Q: What does HSE06 give for the (001) surface of monoclinic N<sub>3</sub>Sc<sub>2</sub>Zr<sub>2</sub> (C2/m) (16.3 Å film) (remark: doubtful: it includes the strain energy of another functional's geometry)?
A: The specific surface energy is 2.10 J/m2.